Formula & Symmetry & Functional & Result \\
\hline
RbAuP & Cmce & r2SCAN+rVV10 shifted to the HSE06 gap & refractive index at 589 nm (along a) 3.41; refractive index at 589 nm (along b) 2.63; refractive index at 589 nm (along c) 3.13 \\
CdRhF5 & C2/c & r2SCAN shifted to the HSE06 gap & refractive index at 589 nm (along b) 1.67; refractive index at 589 nm (at 13° from a) 1.70; refractive index at 589 nm (at 10° from c) 1.74 \\